{"compound": "CH4* → CH3* + H* step on IrSi(011) with Si termination, axes b < a < c, and 10.2 F per nm² preadsorbed", "system": "surface cell area 1.57 nm²", "method": "harmonic transition-state theory on r2SCAN+rVV10//rev-vdW-DF2", "remark": "the same calculation in rev-vdW-DF2 missed its lab check on clean surfaces' barriers; the surface itself rearranges; the layer rearranges into a lower form than its reference; an adsorbed state may be short-lived; the layer has a lower arrangement that the search missed; the search may have missed a lower arrangement of the layer; may include a further rebuilding of the surface; the products may have a lower form, or attract; may be too fast, as any rise to the separated fragments isn't counted; a reactant or product has no intact minimum", "log10 of the backward rate constant in s⁻¹ (300 °C, per site at unit coverages)": 8.7}
{"compound": "reaction Ir(MeCp)(cod)* + O* → Ir(cyclo[CCH2CH2CHCHCH2CH2CH])(MeCp)* + OH* on Ir(100)", "system": "cod: 1,5-cyclooctadiene", "method": "harmonic transition-state theory on rev-vdW-DF2", "remark": "this method missed its lab check on barriers; an adsorbate's ring lies on the surface, and has nearly left its metal; a lower path, on which other bonds change too, may exist", "log10 of the backward rate constant in s⁻¹ (300 °C, per site at unit coverages)": -20.6}
{"compound": "reaction Co(tmeda)(CH3)Cl* → Co(tmeda)Cl* + CH3* on Co(0001)", "system": "tmeda: tetramethylethylenediamine", "method": "harmonic transition-state theory on RPBE//rev-vdW-DF2", "remark": "a pose with a barely broken bond is lower; only an estimate, as no saddle converged", "log10 of the backward rate constant in s⁻¹ (300 °C, per site at unit coverages)": -2.1}
{"compound": "SiH3SiH2SiH2(ads) → SiH3SiH2(ads) + SiH2(ads) on mixed-terminated (Si/Ti) Ti5Si3(0001)", "method": "harmonic transition-state theory on optB88-vdW//rev-vdW-DF2", "remark": "the same calculation in rev-vdW-DF2 missed its lab check on barriers; the program warned about an electronic state; only an estimate, as no saddle converged", "log10 of the backward rate constant in s⁻¹ (300 °C, per site at unit coverages)": -2.4}
{"compound": "Si2H6* → SiH3SiH2* + H* on Ni-precovered, Si-terminated NiSi2(111) (15.6 Ni/nm²)", "system": "surface cell area 1.15 nm²", "method": "harmonic transition-state theory on optB88-vdW//rev-vdW-DF2", "remark": "the same calculation in rev-vdW-DF2 missed its lab check on clean surfaces' barriers; the surface itself rearranges", "log10 of the backward rate constant in s⁻¹ (300 °C, per site at unit coverages)": 8.7, "log10 of the reaction probability per collision from the gas (300 °C)": 0.0}
{"compound": "the reaction SiH3CH3* → CH3* + SiH3* on Ni/Si-terminated NiSi(111) precovered with 1.3 iPr-amd per nm²", "system": "1.54 nm² cell, iPr-amd: N,N'-diisopropylacetamidinate", "method": "harmonic transition-state theory on RPBE//rev-vdW-DF2", "remark": "only an estimate, as no saddle converged", "log10 of the backward rate constant in s⁻¹ (300 °C, per site at unit coverages)": -8.2, "log10 of the reaction probability per collision from the gas (300 °C, if the layer doesn't block it)": -21.5}
{"compound": "reaction AlCpI* → Al(Cp)* + I* on Al/Cu-terminated η2-CuAl(001) (axes b < c < a)", "method": "harmonic transition-state theory on RPBE//rev-vdW-DF2", "log10 of the backward rate constant in s⁻¹ (300 °C, per site at unit coverages)": 4.3}
{"compound": "the reaction Ru(cymene)(chd)* → Ru(chd)* + cymene* on Ru(10-15)", "system": "chd: 1,3-cyclohexadiene, cymene: p-cymene", "method": "harmonic transition-state theory on rev-vdW-DF2", "remark": "this method missed its lab check on barriers; the barrier may be too low, as DFT didn't follow the whole path", "log10 of the backward rate constant in s⁻¹ (300 °C, per site at unit coverages)": 2.2}
{"compound": "*Rh(PF3) → *Rh + *PF3 on Rh(100)", "method": "harmonic transition-state theory on rev-vdW-DF2", "remark": "this method missed its lab check on barriers; the saddle is mainly another motion than the bond's breaking", "log10 of the backward rate constant in s⁻¹ (300 °C, per site at unit coverages)": 10.9}
{"compound": "dissociation of adsorbed Si3H8 into SiH3SiHSiH3* and H* on the Ru/Si-terminated (110) surface of CsCl-type RuSi at a Cl precoverage of 7.2 nm⁻²", "system": "surface cell area 0.97 nm²", "method": "harmonic transition-state theory on optB88-vdW//rev-vdW-DF2", "remark": "the same calculation in rev-vdW-DF2 missed its lab check on clean surfaces' barriers; the surface itself rearranges; the layer rearranges into a higher form than its reference, and a lower one may exist; an adsorbate has partly split; an adsorbed state may be short-lived; the barrier may be too high, as the path starts above the reactants' lowest state", "log10 of the backward rate constant in s⁻¹ (300 °C, per site at unit coverages)": 6.8}
{"compound": "the reaction MoF5* + H* → MoF4* + HF* on Mo/N-terminated β-Mo2N(001)", "method": "harmonic transition-state theory on r2SCAN+rVV10//rev-vdW-DF2", "remark": "the same calculation in rev-vdW-DF2 missed its lab check on barriers; may include the slab's own magnetism; a lower minimum than the products' lies just after the saddle; the path's real top is probably higher; only an estimate, as no saddle converged", "log10 of the backward rate constant in s⁻¹ (300 °C, per site at unit coverages)": 7.2}
{"compound": "the reaction CH3C* → CH3* + C* on Al/Cu-terminated θ-CuAl2(101)", "method": "harmonic transition-state theory on r2SCAN+rVV10//rev-vdW-DF2", "remark": "the same calculation in rev-vdW-DF2 missed its lab check on barriers; the surface itself rearranges; a lower minimum than the products' lies just after the saddle", "log10 of the backward rate constant in s⁻¹ (300 °C, per site at unit coverages)": -1.9}
{"compound": "the reaction Al(CH3)3F* + PtF5* → Al(CH3)2F* + Pt(CH3)F5* on Pt(111)", "method": "harmonic transition-state theory on optB88-vdW//rev-vdW-DF2", "remark": "the same calculation in rev-vdW-DF2 missed its lab check on barriers; a bond is so stretched that an adsorbate may be little more than its pieces; only an estimate, as no saddle converged", "log10 of the backward rate constant in s⁻¹ (300 °C, per site at unit coverages)": -4.0}
{"compound": "the reaction Mo((CH3)3CN)2(N(CH3)2)2* → Mo((CH3)3CN)2(CH3NCH2)(N(CH3)2)* + H* on Mo(110) precovered with 4.6 CN per nm²", "system": "1.75 nm² cell", "method": "harmonic transition-state theory on RPBE//rev-vdW-DF2", "remark": "the layer rearranges into a higher form than its reference, and a lower one may exist; the surface itself rearranges", "log10 of the backward rate constant in s⁻¹ (300 °C, per site at unit coverages)": -0.3}
{"compound": "dissociation of adsorbed SiH2I2 into adsorbed SiHI2 and H on Co/Si-terminated CoSi(100) with 5.1 preadsorbed I atoms per nm²", "system": "surface cell area 1.17 nm²", "method": "harmonic transition-state theory on r2SCAN+rVV10//rev-vdW-DF2", "remark": "the same calculation in rev-vdW-DF2 missed its lab check on clean surfaces' barriers; the layer rearranges into a higher form than its reference, and a lower one may exist; the search may have missed a lower arrangement of the layer; the slab's lower magnetic state isn't used", "log10 of the backward rate constant in s⁻¹ (300 °C, per site at unit coverages)": 11.4}
{"compound": "the reaction SiH2Cl2* → SiHCl2* + H* on Si-terminated NbSi2(10-12) precovered with 7.8 CH3 per nm²", "system": "1.53 nm² cell", "method": "harmonic transition-state theory on optB88-vdW//rev-vdW-DF2", "remark": "the same calculation in rev-vdW-DF2 missed its lab check on clean surfaces' barriers; the surface itself rearranges; the layer rearranges into a higher form than its reference, and a lower one may exist; may include a further rebuilding of the surface; the barrier may be far too high, as the top wasn't joined to the reactant; no saddle, as the path falls straight to the products", "log10 of the backward rate constant in s⁻¹ (300 °C, per site at unit coverages)": 0.6}